* Tb$_{5}$NiPb$_{3}$ (P6$_{3}$/mcm, No. 193): DFT-r2SCAN mean Bader basin volume (Tb) 20.0 Å³, mean Bader basin volume (Ni) 23.2 Å³, mean Bader basin volume (Pb) 40.3 Å³
* Ba$_{2}$NiCuSb$_{2}$ (P$\bar{6}$m2, No. 187): r2SCAN+rVV10 absorption of a small sphere in water (400 to 700 nm) 17 μm²/μm³, absorption of a small sphere in water (700 to 1350 nm) 9.4 μm²/μm³
* Ti$_{2}$NbRh$_{3}$ (P4/mmm, No. 123): DFT-r2SCAN absorption of a small sphere in water (400 to 700 nm) 11 μm²/μm³, absorption of a small sphere in water (700 to 1350 nm) 4.3 μm²/μm³
* Sr$_{4}$Rh$_{2}$Ga$_{3}$ (C2/m, No. 12): DFT-r2SCAN nearest neighbours (Rh–Ga) 2.54 Å, nearest neighbours (Sr–Rh) 3.00 Å
* Hf$_{6}$MoPd (I4/mmm, No. 139): DFT-r2SCAN unscreened plasma energy of free electrons 3.48 eV, least unscreened plasma energy over polarisations 2.74 eV, lowest plasmon 16.85 eV, sunlight absorbed by an opaque piece 40 %, daylight through a 10 nm film 22 %, width of hyperbolic range 0.00 eV
* MnPdAs (P$\bar{6}$2m, No. 189): DFT-r2SCAN (remark: metallic, and in good metals electrons carry most of the heat) electronic thermal conductivity by Wiedemann Franz at 300 K (PBEsol) 12 W/(m K), bulk over shear modulus 6.59, longitudinal sound speed 4.19 km/s, transverse sound speed 1.49 km/s, mean sound speed 1.69 km/s, Debye temperature 200 K, minimum lattice thermal conductivity 0.63 W/(m K)
* Cs$_{2}$MnI$_{4}$ (P2$_{1}$/m, No. 11): r2SCAN+U+rVV10 mean Bader basin volume (Cs) 41.3 Å³, mean Bader basin volume (Mn) 16.1 Å³, mean Bader basin volume (I) 56.4 Å³
* Mg$_{3}$In$_{6}$Sn$_{2}$ (P1, No. 1): DFT-r2SCAN formation energy -0.01 eV per atom